At the r²SCAN level, Cd₈SeTe₇ (space group Pmm2) shows a calculated band-gap energy of 1.0 eV.
According to HSE, PdKCsH₄(100) surface (space group I4̄m2) (15.2 Å thick) has a calculated band-gap energy of 3.7 eV.
According to BEEF-vdW, a Seᵢ⁰ center in Pb₂Mg₂Se₃Te (space group P1) (32-atom supercell, elemental reference states) (remark: doubtful: it includes the strain energy of another functional's geometry) has an E_form of 0.4 eV.
According to r²SCAN, La2Pd5Zn2 (space group P4/mmm) has a cell parameter a of 4.264 Å and a c-axis lattice parameter of 9.348 Å.